First-principles data

At the DFT-r2SCAN level, the (001) surface of V2S3 (P-1) (ending in half a plane of S over V, 2 S, 2 V, 2 S, V, 2 S and V) shows a WF of 5.34 eV.
According to DFT-r2SCAN, the (110) surface of Nb4V2Si5 (Ibam) (ending in Si over Si and Si) has a Δz of surface Si (positive away from the slab center) of 0.01 Å.
According to r2SCAN+rVV10 with HSE06 band edges, antisite sulfur on the germanium sublattice (SGe) in Ag2GeTe2S (#36) (in the growth limit that most favours this defect) (remark: further charges may be stable) has a defect formation energy at mid-gap of 1.69 eV.
At the DFT-r2SCAN level, the (10-10) surface of α-Ta2C (P-3m1) (ending in Ta over C) shows a Δz of surface Ta (positive away from the slab center) of -0.23 Å.
According to r2SCAN+U, a (0001)-oriented CaFe2O(BO3)2 surface (#155) (terminated by a half-occupied layer of Ca, with O3B beneath, from the bulk band edges) has an ionisation energy of 4.93 eV.
At the DFT-HSE06 level, a missing oxygen atom (VO) in Sr2HfO4 (#142) (16d site (0, 0.25, 0.29)) (remark: further charges may be stable; The perfect crystal gains by a distortion that a defect or a carrier set off in another calculation, so it is probably unstable at 0 K, and these numbers are for the undistorted form) shows a trap level Et − Ev (+2/+1) of 3.31 eV, a trap depth Ec − Et (+2/+1) of 2.25 eV, a trap level Et − Ev (+1/0) of 4.15 eV and a donor ionization energy (+1/0) of 1.40 eV.
At the DFT-r2SCAN level, a (001)-oriented Mn3Ge5 surface (#118) (MnGe2-terminated, with Mn beneath) shows a WF of 4.24 eV.
According to r2SCAN+rVV10 with HSE06 band edges, an antimony-for-tellurium substitution (SbTe) in MgMoTeO6 (#18) (remark: further charges may be stable) has a trap level Et − Ev (+1/-1) of 2.01 eV and a trap depth Ec − Et (+1/-1) of 2.19 eV.
According to DFT-HSE06, a carbon-for-arsenic substitution (CAs) in HgIn4As4Se (#160) (on the 3a site, fractional coordinates 0, 0, 0.25) has an acceptor ionization energy (0/-1) of 0.03 eV and a trap depth Ec − Et (0/-1) of 0.27 eV.
At the DFT-HSE06 level, a (001)-oriented SrCu2F8 surface (#97) (terminated by a half-occupied layer of Cu, with 4 F beneath, from the bulk band edges) shows an ionisation energy of 11.18 eV.
At the DFT-r2SCAN level, a (131)-oriented Ca5P8 surface (#12) (P-terminated, with P and Ca5P4 beneath, from the bulk band edges) shows an ionisation energy of 4.42 eV.
At the r2SCAN with HSE06 band edges level, hydrogen at an interstitial site (H(i)) in YPS (#62) (in the growth limit that most favours this defect) shows a defect formation energy at mid-gap of 1.12 eV.
According to r2SCAN+rVV10, a (11-1)-oriented BaSb2F8 surface (#12) (F-terminated, with 2 F beneath) has an energy of occupied surface states above the valence band maximum of 0.16 eV and a direction-averaged surface stress (tensile positive) of -1.0 N/m.
At the DFT-r2SCAN level, a (101)-oriented YB2C2 surface (#127) (Y-terminated, with BC beneath) shows a WF of 2.59 eV.
At the DFT-HSE06 level, In on Si's site next to In on Si's site in diamond cubic Si (Fd-3m) shows an acceptor ionization energy (0/-1) of 0.79 eV and a trap depth Ec − Et (0/-1) of 0.35 eV.
At the r2SCAN+rVV10 level, In2Se2S (#12) shows an overall nucleus-to-nucleus thickness of the 2D sheet of 7.60 Å, a centre-to-centre layer separation in the crystal of 10.05 Å and a shortest interlayer contact distance d_min of 3.82 Å.
According to DFT-r2SCAN, the (01-12) surface of MgS (R3m) (ending in half a plane of S over Mg, S and Mg and, on the other side, ending in half a plane of S over Mg, S, Mg and S) has a mean E_surf of 0.82 J/m², an energy of occupied surface states above the valence band maximum of 1.88 eV, a depth of empty surface states below the conduction band minimum of 0.26 eV and a mean tensile surface stress averaged over in-plane directions of -0.1 N/m.
At the DFT-r2SCAN level, a (100)-oriented Ag2ZnP2O7 surface (#136) (AgO2-terminated, with AgP2O2 beneath) shows a specific surface energy of 0.85 J/m².
At the DFT-HSE06 level, Ag on Cd's site next to P on Te's site in zinc-blende CdTe (F-43m) (remark: the host may rearrange around Ag_Cd–P_Te(0)) shows a trap level Et − Ev (+2/0) of 0.19 eV, a trap depth Ec − Et (+2/0) of 1.32 eV, an acceptor ionization energy (0/-1) of 0.54 eV and a trap depth Ec − Et (0/-1) of 0.97 eV.
At the DFT-r2SCAN level, a (010)-oriented BaRhIn2 surface (#63) (Ba-terminated, with 2 In beneath) shows a WF of 2.01 eV.
At the r2SCAN+rVV10 level, a random solid solution of CuGaTe0.208Se1.792 (#122) shows an average copper–tellurium nearest-neighbour (NN) separation of 2.53 Å, an average copper–selenium nearest-neighbour (NN) separation of 2.40 Å, an average gallium–tellurium nearest-neighbour (NN) separation of 2.58 Å and an average gallium–selenium nearest-neighbour (NN) separation of 2.43 Å.
According to DFT-r2SCAN, the (110) surface of HoNbO4 (C2/c) (ending in HoO over O, from the bulk band edges) (remark: 4f levels left out) has an E_vac − E_CBM of 1.61 eV.
According to DFT-HSE06, a barium–sulfur defect pair (BaHf–SO) in monoclinic HfO2 (#14) has an Eb for EF at midgap (positive = bound) of 0.66 eV and an Eb for EF at the CBM (positive = bound) of 0.54 eV.
According to r2SCAN+rVV10, ZrNbSe4 (P2/m) has a layer exfoliation energy of 22.5 meV/Å^2, an exfoliation energy per atom of 86 meV/atom, a Fermi-level DOS of the isolated layer of 0.38 per eV per atom, a work function of the layer of 5.20 eV and an overall nucleus-to-nucleus thickness of the 2D sheet of 3.25 Å.